Simulation summary

When a (1 1 0) slab of ScRhCoIn [F-43m] (slab thickness = 11.0 Å) is calculated with HSE06, the workfunction is 4.1 eV.